DFT results

According to PBEsol, Al₅GaN₆(10-10) surface [P31m, No. 157] (14.1 Å film) has a mean distance to the nearest neighbour of 1.866 Å, a distance between the film's outermost nuclei of 12.62 Å and a shortest distance between two atoms of 1.789 Å.
According to r2SCAN, NaBiF₆(001) surface [Fm-3m, No. 225] (13.0 Å film) has a mean distance to the nearest neighbour of 2.034 Å, a distance between the film's outermost nuclei of 12.62 Å and a shortest distance between two atoms of 1.983 Å.
According to PBEsol, HfTiO₄(100) surface [P2₁, No. 4] (14.6 Å film) has a mean distance to the nearest neighbour of 1.960 Å, a distance between the film's outermost nuclei of 13.97 Å and a shortest distance between two atoms of 1.780 Å.
At the r2SCAN level, the (010) surface of In2AlPAs2 [Imm2] (6.2 Å film) shows a mean distance to the nearest neighbour of 2.520 Å, a distance between the film's outermost nuclei of 4.474 Å and a shortest distance between two atoms of 2.466 Å.
According to PBEsol, a slab cut parallel to the (11-20) plane of CoAg (about 8 Å thick, with Al for the outermost Ag) has a mean distance to the nearest neighbour of 2.398 Å, a height between the outermost atoms of 6.574 Å and a distance from a replaced site to the nearest atom of the rest of the film of 2.507 Å.
At the LDA level, the (11-20) surface of TaNbC2 [P-6m2] (6.0 Å film) shows a mean distance to the nearest neighbour of 2.088 Å, a distance between the film's outermost nuclei of 4.387 Å and a shortest distance between two atoms of 2.020 Å.
According to r²SCAN+D3(BJ), a freestanding sheet of InSbSeTe₂ [R3m, No. 160] (1 layer) has a mean distance to the nearest neighbour of 2.922 Å, a height between the outermost atoms of 6.784 Å and a lattice constant a of 4.182 Å.
At the PBE level, WVO₄(100) surface [Cmmm, No. 65] (10.0 Å film) shows a mean distance to the nearest neighbour of 1.904 Å, a distance between the film's outermost nuclei of 9.150 Å and a shortest distance between two atoms of 1.770 Å.
According to PBEsol, SrCaNi₄As₄(010) surface [C2/m, No. 12] (6.1 Å film) has a mean distance to the nearest neighbour of 2.436 Å, a distance between the film's outermost nuclei of 4.379 Å and a shortest distance between two atoms of 2.246 Å.
According to PBE+D3(BJ), a freestanding sheet of Ni₂SeTe [R3m, No. 160] (4 layers) has a mean distance to the nearest neighbour of 2.368 Å, a height between the outermost atoms of 22.21 Å and a mean spacing of the layers of 6.224 Å.
At the PBE level, TaTe₄(100) surface [P4/mcc, No. 124] (19.8 Å film) shows a mean distance to the nearest neighbour of 2.897 Å, a distance between the film's outermost nuclei of 17.48 Å and a shortest distance between two atoms of 2.866 Å.
According to PBEsol, a slab cut parallel to the (001) plane of Sn (about 9 Å thick, with Si for the outermost Sn) has a mean distance to the nearest neighbour of 2.825 Å, a height between the outermost atoms of 7.442 Å and a distance from a replaced site to the nearest atom of the rest of the film of 2.684 Å.
At the r2SCAN level, the (101) surface of gamma-TiAl [P4/mmm] (6.9 Å film) shows a mean distance to the nearest neighbour of 2.767 Å, a distance between the film's outermost nuclei of 4.737 Å and a shortest distance between two atoms of 2.728 Å.
According to PBE, the (100) surface of Cu3Al4 [C2/m] (13.0 Å film) has a mean distance to the nearest neighbour of 2.588 Å, a distance between the film's outermost nuclei of 12.41 Å and a shortest distance between two atoms of 2.526 Å.
At the r²SCAN+rVV10 level, a freestanding sheet of MnSb₂F₁₂ [P-1, No. 2] (1 layer) shows a mean distance to the nearest neighbour of 1.909 Å, a height between the outermost atoms of 7.411 Å, a lattice constant a of 4.972 Å and a lattice constant b of 5.484 Å.
According to PBEsol, the (001) surface of monoclinic ZrO2 [P21/c] (10.4 Å film) has a mean distance to the nearest neighbour of 2.009 Å, a distance between the film's outermost nuclei of 9.937 Å and a shortest distance between two atoms of 1.956 Å.
According to PBEsol, TeO₂(010) surface [P2₁2₁2₁, No. 19] (9.9 Å film) has a mean distance to the nearest neighbour of 1.890 Å, a distance between the film's outermost nuclei of 9.317 Å and a shortest distance between two atoms of 1.813 Å.
At the PBEsol level, CoNiSi₄(100) surface [Pmmn, No. 59] (3.8 Å film) shows a mean distance to the nearest neighbour of 2.282 Å, a distance between the film's outermost nuclei of 2.063 Å and a shortest distance between two atoms of 2.271 Å.
At the PBE level, GaAl₂As₂Sb(010) surface [Cm, No. 8] (8.4 Å film) shows a mean distance to the nearest neighbour of 2.505 Å, a distance between the film's outermost nuclei of 7.081 Å and a shortest distance between two atoms of 2.452 Å.
According to PBE, CsK₃Cl₄(11-20) surface [R-3m, No. 166] (6.9 Å film) has a mean distance to the nearest neighbour of 3.171 Å, a distance between the film's outermost nuclei of 5.023 Å and a shortest distance between two atoms of 3.097 Å.
At the PBEsol level, Na₂CdSnSe₄(010) surface [C2/m, No. 12] (9.9 Å film) shows a mean distance to the nearest neighbour of 2.680 Å, a distance between the film's outermost nuclei of 8.654 Å and a shortest distance between two atoms of 2.478 Å.
According to r2SCAN, NiCu₆(100) surface [C2/m, No. 12] (12.4 Å film) has a mean distance to the nearest neighbour of 2.469 Å, a distance between the film's outermost nuclei of 11.60 Å and a shortest distance between two atoms of 2.418 Å.
At the PBEsol level, the (100) surface of WP [I41md] (8.0 Å film) shows a mean distance to the nearest neighbour of 2.389 Å, a distance between the film's outermost nuclei of 6.704 Å and a shortest distance between two atoms of 2.234 Å.
At the PBEsol level, rocksalt SrS(001) surface [Fm-3m, No. 225] (12.0 Å film) shows a mean distance to the nearest neighbour of 2.953 Å, a distance between the film's outermost nuclei of 8.966 Å and a shortest distance between two atoms of 2.929 Å.
According to PBEsol, CoNiGeSi(001) surface [P2₁/m, No. 11] (5.8 Å film) has a mean distance to the nearest neighbour of 2.284 Å, a distance between the film's outermost nuclei of 4.621 Å and a shortest distance between two atoms of 2.263 Å.
At the PBE level, TiCrO₄(010) surface [Cmmm, No. 65] (13.0 Å film) shows a mean distance to the nearest neighbour of 1.881 Å, a distance between the film's outermost nuclei of 12.26 Å and a shortest distance between two atoms of 1.796 Å.
At the PBEsol level, PdNiGeSi(100) surface [Pmn2₁, No. 31] (3.4 Å film) shows a mean distance to the nearest neighbour of 2.245 Å, a distance between the film's outermost nuclei of 2.198 Å and a shortest distance between two atoms of 2.168 Å.
At the PBE level, the (100) surface of LiSc2Ga2 [P4/mbm] (6.9 Å film) shows a mean distance to the nearest neighbour of 2.709 Å, a distance between the film's outermost nuclei of 5.405 Å and a shortest distance between two atoms of 2.642 Å.
According to PBEsol, the (010) surface of PtPdSe4 [P21/c] (5.8 Å film) has a mean distance to the nearest neighbour of 2.387 Å, a distance between the film's outermost nuclei of 4.405 Å and a shortest distance between two atoms of 2.345 Å.
According to PBEsol, rocksalt CdSe(001) surface (11.3 Å film) has a mean distance to the nearest neighbour of 2.741 Å, a distance between the film's outermost nuclei of 8.650 Å and a shortest distance between two atoms of 2.714 Å.
According to rVV10, a sheet of alpha-SnSe [Pnma] (1 layer) has a mean distance to the nearest neighbour of 2.756 Å, a height between the outermost atoms of 2.826 Å, a lattice constant a of 4.318 Å and a lattice constant b of 4.439 Å.
At the PBE level, α-Hf(10-10) surface (11.1 Å film) shows a mean distance to the nearest neighbour of 3.095 Å, a distance between the film's outermost nuclei of 9.031 Å and a shortest distance between two atoms of 3.087 Å.